DFT results

DFT (PBE) predicts that tetragonal TaW4GeSi9 [I4mm, #107] (+0.5% biaxial strain parallel to (001)) has a density of states within about 0.4 eV of the Fermi energy of 0.199 states/eV per atom, an energy relative to the unstrained structure of 0.994 meV/atom and a ⟨σ_∥⟩ (tension positive) of 2.258 GPa.